First-principles data

When the etch step (*O)2Si(OH)2 + HF(g) → (*O)SiF(OH)2 + *OH (HF breaking the Si-O back bond; once the site has reacted with 1 H2O) on α-cristobalite SiO2(101) with 4.9 single silanols per nm² (1.63 nm² cell) is calculated with rev-vdW-DF2//r2SCAN+rVV10 (remark: not checked against measurements), the ΔE_ads prior to reaction (< 0 when bound) is -0.65 eV, the energy change on forming the product from the separated reactants is -0.37 eV and the ΔE_rxn (separated reactants → product, best site found) is -0.56 eV.
We ran r2SCAN-D4//ωB97X-D3(BJ) on the gas-phase ligand-exchange reaction InF3 + BH3 → InHF2 + BH2F (remark: not checked against measurements) and found that its ΔH_rxn at 298 K is -134.4 kJ mol⁻¹.
We ran DFT-LDA on polar orthorhombic (Pca21) HfO2 ((001) film at +1% biaxial strain, uniform polarization reversal through the tetragonal structure) (remark: the same calculation in r2SCAN+rVV10 missed its lab check; real films switch at far lower fields) and found that its ideal coercive field from the steepest point of the switching energy profile, forward is 18.3 MV/cm and its theoretical intrinsic coercivity from the steepest slope of the polarization-reversal path, backward is 18.2 MV/cm.
When an In atom (bonded to 6 O; 3.75 Å from the defect) at interstitial H (charge -1; as H on metal; nearest metals In at 1.8 Å, In at 2.0 Å, In at 2.9 Å, In at 2.9 Å and In at 3.0 Å) in a-In-Zn-O (cation ratio In:Zn = 1:1) is calculated with r2SCAN meta-GGA (remark: not checked against measurements; a learned potential made the glass; usually not the lowest form at this charge; without the cell's charged background, about 0.2 eV higher per unit of positive charge; with the core hole its sign may differ), the In 1s binding energy shift without final-state effects, relative to the In average in the defect-free film is 0.00 eV and the initial-state In 1s core-level binding energy shift relative to the same atom in the defect-free structure is -0.02 eV.
When a metal with a share of the trapped electrons at interstitial H (charge -1; with two electrons trapped on metals) in low-density a-InGaZnO4 model with ρ = 5.53 g·cm⁻³ is calculated with r2SCAN ΔSCF (remark: not checked against measurements; a learned potential made the glass; without the cell's charged background, about 0.2 eV higher per unit of positive charge; some sites may ionize in a larger cell; most sites include a lasting rearrangement of the glass; most sites are probably less stable than at charge +1), the Ga 2p ⟨ΔEb⟩ over 7 Ga sites (zero at the mean Ga binding energy of the film without defects) is -0.28 eV, the min. ΔBE(Ga 2p) (7 Ga sites, vs. mean Ga BE of the defect-free film) is -0.74 eV and the Ga 2p binding energy minus its mean over Ga atoms in the defect-free film, highest of 7 sites where the atom in question is Ga is 0.31 eV.
We ran transition-state theory on r2SCAN+rVV10 on a lone copper adatom at an A step on Cu(111) whose edge has zinc in every second site (remark: this method missed its lab check on barriers; the added element's arrangement is assumed; only a scale, as the barrier is under 3 kT) and found that its Γ_hop per path on the terrace at 25 °C is 1.7e+11 s⁻¹, its Γ_hop per path on the terrace at 100 °C is 2.8e+11 s⁻¹, its Γ_hop per path on the terrace at 250 °C is 4.9e+11 s⁻¹ and its Γ_hop per path on the terrace at 400 °C is 6.7e+11 s⁻¹.
We ran CCSD(T)//PBE0-D3(BJ) on the gas-phase reaction Ge(NHMe)4 → GeH(NHMe)3 + HN=CH2 (remark: not checked against measurements) and found that its enthalpy of reaction at 298 K is 126.4 kJ mol⁻¹.
When a freestanding 0.71-nm-thick (100)-oriented thin film of CoSi2 (Fm-3m, No. 225) (5 atomic layers, both faces Si-terminated, with 7.1 H atoms/nm² adsorbed in an ordered layer on the top face) is calculated with RPBE on rescaled r2SCAN geometries, the DOS at EF per conductor atom is 0.347 states/(eV atom).
We ran r2SCAN meta-GGA on Ni_{Rh}-V_{Rh} in Rh (Fm-3m, No. 225) (in the lowest form on its migration path) (remark: the same calculation in PBEsol missed its lab check) and found that its defect relaxation volume is -7.1 Å³.
We ran RPBE on r2SCAN+rVV10 geometries on an isolated Mo atom on suspended single-layer h-BN with a V_B defect whose 3 nearest-neighbour atoms are replaced by O (remark: the same calculation in r2SCAN+rVV10 missed its lab check) and found that its E_bind at the most favourable binding site, free-atom reference, positive when bound is -0.19 eV, its energy at the penetration transition state, referenced to the free atom is 3.14 eV, its ΔE_min (ref. adatom on pristine sheet) is 0.07 eV and its energy difference between the penetration transition state and an adatom on the pristine sheet, positive if the transition state is higher is 3.01 eV.
When gaseous SiF4(PMe3) (name: tetrafluoro(trimethylphosphine)silicon) is calculated with ωB97M-V//ωB97X-D3(BJ) (remark: the ion is at best metastable), the Si 3s character of the excess-electron orbital in the fragmented anion is 36 %, the Si 3p character of the excess-electron orbital in the fragmented anion is 29 %, the F 2p character of the excess-electron orbital in the fragmented anion is 22 %, the excess-electron MO character beyond the occupied free-atom AO shells in the dissociated anion is 10 % and the √⟨r²⟩ for the orbital holding the added electron in the fragmented anion is 1.7 Å.
We ran scalar-relativistic LDA on an isolated pair of neutral Cu and In atoms (lowest electronic state found, classical scattering by the repulsive part of the potential, by centre-of-mass energy) (remark: not checked against measurements) and found that its cross section for momentum transfer at an energy of 100 eV is 4.34 Å², its cross section for momentum transfer at an energy of 300 eV is 2.77 Å², its cross section for momentum transfer at an energy of 1000 eV is 1.49 Å² and its cross section for momentum transfer at an energy of 3000 eV is 0.801 Å².
When a free-standing (-111) slab of monoclinic (P21/c) Hf0.5Zr0.5O2 with 8 cation layers (Hf and Zr in alternate planes, with 4 H2O taken up on each face per 44 Å² cell) is calculated with LDA on r2SCAN+rVV10 geometries (remark: not checked against measurements; some molecules are loosely bound and turn easily; sensitive to the arrangement of H), the magnitude of the vacuum-level step across the film is 0.05 eV.
When ferroelectric orthorhombic (Pca2_1) Hf0.25Zr0.75O2 with 4.69% uncompensated oxygen vacancies (per O site) (stress-free, one quasi-random Zr24Hf8O61 cell, single domain, axis 1 the long one and 3 along the polarization as counted from fluorite) is calculated with r2SCAN+rVV10 (remark: not checked against measurements), the piezoelectric coefficient d33 is -5.4 pm/V, the piezoelectric coefficient d31 is -1.2 pm/V, the piezoelectric coefficient d32 is -2.4 pm/V, the piezoelectric coefficient d15 is -2.3 pm/V, the piezoelectric coefficient d24 is 7.6 pm/V and the effective piezoelectric coefficient d33,f of a clamped film along c is -6.65 pm/V.
We ran PBEsol + transition-state theory with r2SCAN vibrations on TiSi2 (Fddd, No. 70) (stoichiometric crystal, with a the shortest axis and c the longest) (remark: the same calculation in r2SCAN missed its lab check on diffusion in compounds; leaves out a mechanism that could be faster; a lower path may exist) and found that its diffusion activation energy Q of Ti along [100] for net transport, not tracer diffusion, at 300 °C is 5.09 eV, its lg D of Ti parallel to a at 100 °C, mass-transport diffusivity rather than tracer diffusivity, D in cm² s⁻¹ is -68.0, its lg D of Ti parallel to a at 300 °C, mass-transport diffusivity rather than tracer diffusivity, D in cm² s⁻¹ is -44.2 and its lg D of Ti parallel to a at 400 °C, mass-transport diffusivity rather than tracer diffusivity, D in cm² s⁻¹ is -37.5.
When the unimolecular gas-phase decomposition of Fe(CO)2(NO)2 to Fe(CO)(NO)2 + CO is calculated with B2GP-PLYP-D3(BJ)//ωB97X-D3(BJ) (remark: not checked against measurements), the ΔE_diss(0 K) is 1.00 eV.